When the MgZr2N3 (001) surface [Pnma] (4.8 Å thick layer) is calculated with HSE06 (remark: doubtful: it includes the strain energy of another functional's geometry), the γ_surf is 2.86 J/m^2.
We ran PET-MAD-S 1.6 (machine-learned potential) on the Mg4YAg (001) surface [Pmma] (7.6 Å thick layer) and found that its γ_surf is 0.98 J/m^2.
We ran HSE06 on the ordered Hf0.5Zr0.5Ag (110) surface [P4mm] (9.7 Å thick layer) (remark: doubtful: it includes the strain energy of another functional's geometry) and found that its γ_surf is 1.67 J/m^2.
When the (100) surface of TiVS3 [P21/m] (11.4 Å film) is calculated with r²SCAN (remark: doubtful), the γ_surf is 0.60 J/m^2.
We ran HSE06 on the NbRuNiAl (110) surface [F-43m] (8.6 Å thick layer) (remark: doubtful: it includes the strain energy of another functional's geometry) and found that its γ_surf is 2.02 J/m^2.
When the ScAg8Zn2 (110) surface [C2/m] (7.9 Å thick layer) is calculated with HSE06 (remark: doubtful: it includes the strain energy of another functional's geometry), the γ_surf is 1.13 J/m^2.
When the (11-20) surface of ZnAlSbTe [R3m] (8.7 Å film) is calculated with HSE12 (remark: doubtful: it includes the strain energy of another functional's geometry), the γ_surf is 0.46 J/m^2.
When the Nb3WMo2 (010) surface [Cm] (6.4 Å thick layer) is calculated with r²SCAN, the γ_surf is 3.29 J/m^2.
We ran vdW-DF3-opt2 on the (0001) surface of In2Au2Sn [P-3m1] (12.8 Å film) (remark: doubtful: it includes the strain energy of another functional's geometry) and found that its γ_surf is 0.43 J/m^2.
We ran HSE12s on the PdNiIn3 (11-20) surface [P-3m1] (8.9 Å thick layer) (remark: doubtful: it includes the strain energy of another functional's geometry) and found that its γ_surf is 0.97 J/m^2.
We ran PET-OMat-S (machine-learned potential) on the Ag2SnTe3 (110) surface [Cmc21] (20.2 Å thick layer) and found that its γ_surf is 0.21 J/m^2.
We ran HSE03 on the (110) surface of Y3Cu2Zn4 [C2/m] (7.9 Å film) (remark: doubtful: it includes the strain energy of another functional's geometry) and found that its γ_surf is 1.19 J/m^2.
We ran LDA on the orthorhombic TlO4Cl (001) surface (7.5 Å thick layer) (remark: doubtful: it includes the strain energy of another functional's geometry) and found that its γ_surf is 0.13 J/m^2.
When the Ni3Cu (110) surface [P4/mmm] (3.5 Å thick layer) is calculated with vdW-DF-cx (remark: doubtful: it includes the strain energy of another functional's geometry), the γ_surf is 2.81 J/m^2.
When the (010) surface of AuCoS2 [P2/c] (16.6 Å film) is calculated with LDA (remark: doubtful: it includes the strain energy of another functional's geometry), the γ_surf is 0.96 J/m^2.
We ran r²SCAN on the BaPd2Au (11-20) surface [R-3m] (4.6 Å thick layer) and found that its γ_surf is 0.99 J/m^2.